{"formula": "AlB2-type vanadium diboride", "case": "Cr_V center, 1 in 8", "xc": "r2SCAN", "a [Å]": 2.982, "c lattice constant [Å]": 3.003, "⟨d_NN⟩ (dopant site, 12-fold coordination) [Å]": 2.281, "per-atom volume change ΔV/V_0 [%]": -0.553}
{"formula": "trigonal Cd2Zn2S3Te", "sg": "P3m1", "xc": "r2SCAN", "a [Å]": 4.092, "c lattice constant [Å]": 27.13}
{"formula": "cubic Fr2VBr6", "sg": "Fm-3m", "xc": "r2SCAN", "a [Å]": 10.89}
{"formula": "tetragonal Y4ScS4", "sg": "I4/m", "xc": "r2SCAN", "a [Å]": 8.515, "c lattice constant [Å]": 5.487, "mass density [g/cc]": 4.414, "average nearest-neighbor distance ⟨d_NN⟩ [Å]": 2.656, "minimum nearest-neighbour distance [Å]": 2.624}
{"formula": "tetragonal HfNi6Sn", "sg": "P4/mmm", "case": "Bi_Sn center, 1 in 4", "xc": "r2SCAN", "a [Å]": 3.707, "c lattice constant [Å]": 7.383, "⟨d_NN⟩ (dopant site, 12-fold coordination) [Å]": 2.651, "per-atom volume change ΔV/V_0 [%]": 1.002}
{"formula": "orthorhombic MgB4 (magnesium tetraboride)", "sg": "Pnma", "case": "Pd_Mg center, 1 in 8", "xc": "r2SCAN", "a [Å]": 5.440, "b-axis length [Å]": 4.381, "c lattice constant [Å]": 7.472, "⟨d_NN⟩ (dopant site, 5-fold coordination) [Å]": 2.383, "per-atom volume change ΔV/V_0 [%]": 0.260}
{"formula": "rhombohedral Co3AsO8", "sg": "R-3m", "case": "Te_As center, 1 in 4", "xc": "r2SCAN", "a [Å]": 5.600, "c lattice constant [Å]": 13.86, "⟨d_NN⟩ (dopant site, 6-fold coordination) [Å]": 1.954, "per-atom volume change ΔV/V_0 [%]": 1.763}
{"formula": "orthorhombic ordered Cd0.75Zn0.25O", "sg": "Pmn21", "case": "Sb_Zn center, 1 in 4", "xc": "PBEsol", "a [Å]": 7.147, "b-axis length [Å]": 6.174, "c lattice constant [Å]": 5.511, "⟨d_NN⟩ (dopant site, 4-fold coordination) [Å]": 2.085, "per-atom volume change ΔV/V_0 [%]": 2.134}
{"formula": "rhombohedral InGa2BP4", "sg": "R3m", "case": "Sn_Ga center (site 2 of 2), 1 in 8", "xc": "r2SCAN", "a [Å]": 3.810, "c lattice constant [Å]": 37.57, "⟨d_NN⟩ (dopant site, 4-fold coordination) [Å]": 2.476, "per-atom volume change ΔV/V_0 [%]": 1.602}
{"formula": "cubic La3CSb", "sg": "Pm-3m", "case": "Sr_La center, 1 in 24", "xc": "r2SCAN", "a [Å]": 5.191, "⟨d_NN⟩ (dopant site, 2-fold coordination) [Å]": 2.684, "per-atom volume change ΔV/V_0 [%]": 0.272}
{"formula": "monoclinic La4BiAs2Te", "sg": "P2/m", "xc": "r2SCAN", "a [Å]": 7.774, "b-axis length [Å]": 4.493, "c lattice constant [Å]": 7.885}
{"formula": "antifluorite lithia", "xc": "HSE06", "a [Å]": 4.567, "mass density [g/cc]": 2.084, "average nearest-neighbor distance ⟨d_NN⟩ [Å]": 1.978, "average nearest-neighbor distance around Li (CN = 4) [Å]": 1.978, "observed": "a = 4.619 Å (antifluorite), density 2013 kg/m³ (298 K)"}
{"formula": "orthorhombic La2Pd4Sn3Ge", "sg": "C222", "case": "Zn_Sn center (4-fold site), 1 in 9", "xc": "r2SCAN", "remark": "doubtful: the k-mesh, or the interpolation on it, may be too coarse", "a [Å]": 6.428, "b-axis length [Å]": 6.474}
{"formula": "monoclinic WAlO4", "sg": "C2/m", "case": "P_O center (site 1 of 3), 4.17% P", "xc": "PBEsol", "a [Å]": 9.284, "b-axis length [Å]": 5.751, "c lattice constant [Å]": 4.642, "⟨d_NN⟩ (dopant site, 3-fold coordination) [Å]": 2.204, "per-atom volume change ΔV/V_0 [%]": 3.967}
{"formula": "monoclinic CuSn2Sb3", "sg": "Cc", "case": "Ge_Sn center (site 2 of 2), 1 in 12", "xc": "r2SCAN", "a [Å]": 7.730, "b-axis length [Å]": 13.38, "c lattice constant [Å]": 7.735, "⟨d_NN⟩ (dopant site, 4-fold coordination) [Å]": 2.713, "per-atom volume change ΔV/V_0 [%]": -1.069}
{"formula": "Si", "sg": "Ia-3", "case": "W substituting for Si, 1 in 64", "xc": "r2SCAN", "a [Å]": 6.644, "⟨d_NN⟩ (dopant site, 4-fold coordination) [Å]": 2.467, "per-atom volume change ΔV/V_0 [%]": -0.139}
{"formula": "orthorhombic K2TlCl3", "sg": "Immm", "xc": "HSE06", "a [Å]": 4.523, "b-axis length [Å]": 6.399, "c lattice constant [Å]": 13.61, "mass density [g/cc]": 3.278, "average nearest-neighbor distance ⟨d_NN⟩ [Å]": 3.175, "minimum nearest-neighbour distance [Å]": 3.164}
{"formula": "SnPtS2Te2", "sg": "Pm", "case": "As substituting for Te (next to 1 Pt and 2 Sn), 1 in 8", "xc": "r²SCAN+D3(BJ)", "a [Å]": 5.893, "b-axis length [Å]": 3.749, "c lattice constant [Å]": 6.610, "⟨d_NN⟩ (dopant site, 3-fold coordination) [Å]": 2.631, "per-atom volume change ΔV/V_0 [%]": -0.805}
{"formula": "tetragonal CuIn2PSe2", "sg": "I-4m2", "xc": "r2SCAN", "a [Å]": 4.147, "c lattice constant [Å]": 17.43}
{"formula": "trigonal Ni2AgIn", "sg": "P-3m1", "case": "Ge_In center (6-fold site), 1 in 9", "xc": "r2SCAN", "a [Å]": 5.056, "c lattice constant [Å]": 8.777, "⟨d_NN⟩ (dopant site, 6-fold coordination) [Å]": 2.434, "per-atom volume change ΔV/V_0 [%]": -1.067}
{"formula": "V2NbMoTe8", "sg": "Pmm2", "xc": "r²SCAN+rVV10", "a [Å]": 3.632, "b-axis length [Å]": 13.75, "c lattice constant [Å]": 6.282}
{"formula": "trigonal Hf2Ta3VC6", "sg": "P3m1", "xc": "r2SCAN", "a [Å]": 3.171, "c lattice constant [Å]": 15.40}
{"formula": "MnFe4PdNi4", "sg": "P4mm", "xc": "PBEsol", "a [Å]": 2.543, "c lattice constant [Å]": 17.66}
{"formula": "trigonal Ni2Zn2Ge", "sg": "P-3m1", "xc": "r2SCAN", "a [Å]": 3.943, "c lattice constant [Å]": 4.990, "mass density [g/cc]": 7.926, "average nearest-neighbor distance ⟨d_NN⟩ [Å]": 2.411, "minimum nearest-neighbour distance [Å]": 2.366}
{"formula": "rhombohedral CaB2SiO6", "sg": "R-3", "case": "Ga_B center, 25% Ga", "xc": "r2SCAN", "a [Å]": 4.730, "c lattice constant [Å]": 15.53, "⟨d_NN⟩ (dopant site, 3-fold coordination) [Å]": 1.817, "per-atom volume change ΔV/V_0 [%]": 6.071}
{"formula": "ZrNi2P2", "sg": "I4/mmm", "case": "Sc substituting for Zr, 1 in 5", "xc": "r2SCAN", "a [Å]": 3.706, "c lattice constant [Å]": 9.371, "⟨d_NN⟩ (dopant site, 16-fold coordination) [Å]": 2.914, "per-atom volume change ΔV/V_0 [%]": 0.058}
{"formula": "orthorhombic ordered CdSe0.5Te0.5", "sg": "Pmm2", "case": "Cl_Se center (site 2 of 3), 1 in 6", "xc": "r2SCAN", "a [Å]": 4.547, "b-axis length [Å]": 4.521, "c lattice constant [Å]": 18.92, "⟨d_NN⟩ (dopant site, 4-fold coordination) [Å]": 2.807, "per-atom volume change ΔV/V_0 [%]": 1.504}
{"formula": "WMoCr", "case": "(100)-oriented slab, about 9 Å thick (on the ordered crystal's own axes)", "xc": "PBEsol", "a [Å]": 3.049, "b-axis length [Å]": 9.132, "average nearest-neighbor distance ⟨d_NN⟩ [Å]": 2.516, "thickness excluding van der Waals radii [Å]": 7.497}
{"formula": "monoclinic In3Al2NP4", "sg": "Cm", "case": "O_P center (next to 1 Al and 3 In), 1 in 12", "xc": "r2SCAN", "a [Å]": 6.656, "b-axis length [Å]": 19.48, "c lattice constant [Å]": 3.884, "⟨d_NN⟩ (dopant site, 4-fold coordination) [Å]": 2.288, "per-atom volume change ΔV/V_0 [%]": -2.557}
{"formula": "orthorhombic BaLaNO", "sg": "Pmc21", "xc": "HSE06", "a [Å]": 4.255, "b-axis length [Å]": 7.372, "c lattice constant [Å]": 6.049}
{"formula": "BaY2Se3", "sg": "C2/m", "xc": "r2SCAN", "a [Å]": 7.294, "b-axis length [Å]": 4.201, "c lattice constant [Å]": 10.66, "mass density [g/cc]": 5.615, "average nearest-neighbor distance ⟨d_NN⟩ [Å]": 2.960, "average nearest-neighbor distance around Se (CN = 6) [Å]": 3.015}
{"formula": "orthorhombic Ba2ZnBi2", "sg": "Cmc21", "case": "Sn_Bi center (8-fold site), 1 in 12", "xc": "r2SCAN", "a [Å]": 4.863, "b-axis length [Å]": 18.42, "c lattice constant [Å]": 8.627, "⟨d_NN⟩ (dopant site, 2-fold coordination) [Å]": 2.820, "per-atom volume change ΔV/V_0 [%]": 0.091}